compound  space group  case  theory  remark  result  experimental value
Ag2Cu2TiTe4  I-42m  -  PBE0  -  calculated smallest direct gap 2.473 eV; shear modulus (Hill average) 17.86 GPa; Young's modulus (Hill average) 46.87 GPa; elastic constant C11 60.21 GPa; elastic constant C12 28.91 GPa; elastic constant C13 32.83 GPa  -
Al3As3GaSb  Cm, No. 8  -  HSE06  -  volume 24.4 Å³ per atom  -
zinc-blende CdS  F-43m, No. 216  uniaxial [110] strain of +1%  PBEsol  -  calculated smallest direct gap 0.940 eV  unstrained CdS (sphalerite, F-43m): band gap = 2.42 eV (298 K)
CaCl6Li2Mg  R3, No. 146  -  PET-MAD-S 1.6+D3(BJ) (machine-learned potential)  -  energy of formation -2.35 eV per atom  -
FeHf2Mo  Fm-3m, No. 225  -  r²SCAN  doubtful  mean Fermi velocity 3.475 10⁵ m/s  -
Mg2Ni4AsP3  Amm2  -  HSE06  -  density of states within about 0.2 eV of the Fermi level 0.293 states/eV per atom  -
Fr4Au4Se3S  Imm2  at 1.5 GPa  r²SCAN  without LO-TO splitting  top optical phonon 326 cm⁻¹  -
CrB-type SiY  Cmcm, No. 63  under biaxial strain of +3% in the (100) plane, other dimensions fixed  r²SCAN  -  mean distance to the nearest neighbour 2.783 Å; shortest distance from Si to its first shell of neighbours 2.567 Å; longest distance from Si to its first shell of neighbours 2.567 Å  -
NbRuNiAl  I-4m2  at 2 GPa  rSCAN  -  density of states within about 0.2 eV of the Fermi level 0.602 states/eV per atom; mean Fermi velocity 2.442 10⁵ m/s  -
BeMgSe2  P-4m2, No. 115  -  r²SCAN  -  volume 21.5 Å³ per atom  -
AlBa2O6Ta  Fm-3m, No. 225  -  PBEsol  -  Poisson's ratio (Hill average) 0.252; longitudinal speed of sound in a polycrystal 6.417 km/s; transverse speed of sound in a polycrystal 3.696 km/s; elastic Debye temperature 526.3 K  -
InGa3P4  Amm2  on the lattice of InGa3As4  PBEsol  -  calculated band gap 0.37 eV  -
As2B3InSb2  R3m, No. 160  -  PBEsol  without LO-TO splitting  top optical phonon 634 cm⁻¹  -
Si2CGe  P-4m2  -  PET-OMat-S (machine-learned potential)  without LO-TO splitting  top optical phonon 631 cm⁻¹  -
As3Ga3InSb  Amm2, No. 38  external pressure of 0.5 GPa  r²SCAN  -  lowest optical phonon at the zone centre (negative if imaginary) 47.90 cm⁻¹  -
RbKS5  Cm  at 3 GPa  PBEsol  without LO-TO splitting  top optical phonon 475 cm⁻¹  -
F3Na3O3Te  R3, No. 146  external pressure of 12 GPa  MACE-MPA-0+D3(BJ) (machine-learned potential)  without LO-TO splitting  top optical phonon 807 cm⁻¹  -
tetragonal FOY  -  -  r²SCAN  without LO-TO splitting  top optical phonon 548 cm⁻¹  -
Mg2SeTe  P4/mmm, No. 123  shear strain of +2.25% between the [100] and [001] directions  r²SCAN  without LO-TO splitting  top optical phonon 242 cm⁻¹  -
KRbTe  P4/nmm, No. 129  -  SevenNet-0 (machine-learned potential)  -  bulk modulus 12 GPa  -
GeHf2N  P63/mmc, No. 194  (0001) biaxial strain, ε = -2.4%  PBEsol  -  lowest optical phonon at the zone centre (negative if imaginary) 60.89 cm⁻¹  -
Li9NSe3  Pm-3m, No. 221  -  PET-OMat-S (machine-learned potential)  -  volume 14.4 Å³ per atom  -
tetragonal Ag2CdI4  I-42m, No. 121  under biaxial strain of +2.4% in the (100) plane, other dimensions fixed  GFN1-xTB (tight binding)  -  energy relative to the unstrained cell 2.900 meV/atom; mean in-plane stress, positive in tension 0.483 GPa  -
Al4AsSb3  R-3m, No. 166  -  LDA  -  density of states within about 0.2 eV of the Fermi level 0.442 states/eV per atom  -